{"formula": "Mn4NiC2As", "sg": "No. 187", "case": "under biaxial strain of +1.6% in the (11-20) plane", "xc": "GGA-PBEsol", "εzz (z normal to the (11-20) plane) [%]": -1.368}
{"formula": "La3In2Ga", "sg": "No. 164", "case": "under biaxial strain of +0.8% in the (11-20) plane", "xc": "r²SCAN", "εzz (z normal to the (11-20) plane) [%]": -0.493}
{"formula": "Sc3C2Ge", "sg": "No. 194", "case": "under biaxial strain of -2.25% in the (11-20) plane", "xc": "GGA-PBEsol", "εzz (z normal to the (11-20) plane) [%]": 2.231}
{"formula": "BaGe4O9", "sg": "No. 150", "case": "under biaxial strain of -1.6% in the (11-20) plane", "xc": "r²SCAN", "εzz (z normal to the (11-20) plane) [%]": 1.487}